Q: What does HISS give for Ta10BiSb [C2/m] (remark: doubtful: it includes the strain energy of another functional's geometry)?
A: The energy of mixing from Ta5Bi and Ta5Sb in the Cmmm structure is 2.510 meV/atom.